r2SCAN meta-GGA predicts that an O atom (neighbours Ga at 1.81 Å (which has 3 O), Ga at 1.85 Å (4 O), Zn at 1.92 Å (3 O); 2.54 Å from the defect) at an O vacancy (charge 0; the missing O was bonded to 3 Ga and 1 Zn; nearest metals Ga at 1.6 Å, Ga at 1.7 Å, Ga at 2.1 Å, Zn at 2.4 Å and Ga at 3.1 Å) in amorphous Ga-Zn oxide (Ga:Zn = 1:2) (remark: such values missed their lab check; a learned potential made the glass) has a ¹⁷O NMR quadrupolar coupling parameter C_Q of 5.95 MHz and an electric field gradient asymmetry parameter of 0.27.